Calculated properties

Mg on Ti's site next to a vacancy of O in tetragonal SrTiO3 (I4/mcm) (charge +1, spin 1/2, on the O site with 4 Sr and 2 Ti at a mean 2.49 Å, about C1 symmetry) was studied in PBEsol on HSE06 geometries (remark: this charge is never the stable one; some of the distortion may be the host's own), where its total spin population on the Mg atoms equals 0.00 electrons, its total spin population on the O atoms equals 1.07 electrons, its total spin population on the Sr atoms equals -0.01 electrons and its total spin population on the Ti atoms equals -0.06 electrons.
The (N$_{\mathrm{O}}$–Ti$_{\mathrm{Mg}}$) defect complex in MgO (0 charge state, total spin 1/2, approximate point group C_4v) was studied in r²SCAN on HSE06 geometries, where its total spin population on the Mg atoms equals 0.01 electrons, its total spin population on the N atoms equals -0.04 electrons, its total spin population on the O atoms equals 0.12 electrons and its total spin population on the Ti atoms equals 0.90 electrons.